Q: What does r2SCAN+D3(BJ) give for tin disulfide in I-42d (remark: doubtful: it includes the strain energy of another functional's geometry)?
A: The energy relative to the 1T phase is 101.4 meV atom⁻¹.